Computed values

## clean Si(001)-2×1, band of the symmetric Si-Cl stretch of Cl bonded to Si (one mode per cell) at the reacting site after the step SiH2Cl2(g) → SiHCl2* + H* (at the two atoms of one dimer (bare Si and bare C)), 2.4 nm² cell
r2SCAN+rVV10 results
remark: the product may have lower forms
mean length of the stretching bonds: 2.052 Å
Cartesian force constant between the bond's two atoms (along the bond): 13.9 eV/Å²

## α-cristobalite SiO2(101) with 4.9 single silanols per nm², band of the O-H stretch of OH bonded to La and Si (one mode per cell) at the reacting site before the step La-O-H* + HfCl4 → La-O-HfCl3* + HCl (earlier: LaCp3 binds at O-H and loses Cp as CpH, then H2O replaces the grafted group's Cp with OH, releasing CpH (twice)), 1.6 nm² cell
PBEsol results
remark: other bonds also changed, which the equation doesn't show
mean length of the stretching bonds: 0.976 Å